DFT results

We ran PBEsol on r2SCAN geometries on interstitial Rh in amorphous MgSiO3 (charge state q = +1, electron chemical potential at midgap, average over the cells' most stable sites) (remark: not checked against measurements; a learned potential made the glass; the glass settled further in some cells; this method may prefer other sites) and found that its E_sol vs. bulk Rh is 3.12 eV and its solution energy (atomic Rh reference) is -3.55 eV. We ran PBEsol on r2SCAN geometries on osmium replacing carbon in trigonal Ta2C in P-3m1 (chemical potentials bounded by the elemental phases or spontaneous vacancy formation, competing compounds not considered) (remark: not checked against measurements) and found that its heat of solution of bulk osmium at the Ta-rich limit is 5.65 eV and its heat of solution of bulk osmium at the C-rich limit is 7.65 eV. When chromium replacing aluminum in cubic AlSc in Pm-3m is calculated with optB86b-vdW on r2SCAN geometries (remark: not checked against measurements), the Cr impurity formation energy, referenced to bulk Cr and bulk Al is 1.21 eV. When interstitial Ag in amorphous La2Si2O7 (charge state q = -1, electron chemical potential at midgap, average over the cells' most stable sites) is calculated with HSE06 on r2SCAN geometries (remark: not checked against measurements; a learned potential made the glass), the solution energy (atomic Ag reference) is 1.03 eV. When interstitial Ag in amorphous La2O3 (charge state q = +1, electron chemical potential at midgap, average over the cells' most stable sites) is calculated with r2SCAN+rVV10 on r2SCAN geometries (remark: not checked against measurements; a learned potential made the glass; the glass settled further in some cells), the E_sol vs. bulk Ag is 0.80 eV and the solution energy (atomic Ag reference) is -2.37 eV. We ran DFT (r2SCAN) on chromium replacing palladium in hexagonal Pd2Si in P-62m (most favorable crystallographically distinct site, rich conditions limited only by the pure elements or spontaneous vacancies, no other intermetallics or compounds included) (remark: not checked against measurements) and found that its heat of solution of bulk chromium at the Pd-rich limit is 0.89 eV and its heat of solution of bulk chromium at the Si-rich limit is -0.15 eV. When one NO molecule in SiO2 in a low-density amorphous state (most favorable site in one cell, center to nearest glass atom 3.03 Å before insertion, shortest contact after insertion 2.90 Å for N–O) is calculated with PBE0-D3(BJ) on r2SCAN+rVV10 geometries (remark: not checked against measurements; the glass is a bond-switching model; the search can miss sites where the gas takes an electron or reacts), the E_sol (vs. free gas, < 0 if bound) is -0.25 eV. When the antimony interstitial in hexagonal AlTi2C in P63/mmc is calculated with RPBE on r2SCAN geometries (remark: not checked against measurements; it pushes an atom of Al off its site), the E_sol(Sb) vs. bulk Sb is 0.21 eV. We ran PBEsol on r2SCAN geometries on Nb on Ti's site in TiC in Fm-3m (rich limits set by the pure elements or spontaneous vacancies, ignoring other compounds) (remark: not checked against measurements) and found that its heat of solution of bulk niobium at the Ti-rich limit is -0.97 eV and its heat of solution of bulk niobium at the C-rich limit is -1.64 eV. When Li on Al's site in Ru2Al3 in I4/mmm (the lowest of the inequivalent sites) is calculated with RPBE on r2SCAN geometries (remark: not checked against measurements), the Li impurity formation energy, referenced to bulk Li and bulk Al is 1.42 eV. We ran DFT (r2SCAN) on gold replacing carbon in cubic ZrC in Fm-3m (remark: not checked against measurements) and found that its Au impurity formation energy, referenced to bulk Au and diamond is 3.69 eV. When ruthenium replacing nitrogen in hexagonal TaN in P-62m (chemical potentials bounded by the elemental phases or spontaneous vacancy formation, competing compounds not considered) is calculated with DFT (r2SCAN) (remark: not checked against measurements; may not be converged with the cell's size), the heat of solution of bulk ruthenium at the Ta-rich limit is 5.23 eV and the heat of solution of bulk ruthenium at the N-rich limit is 7.93 eV.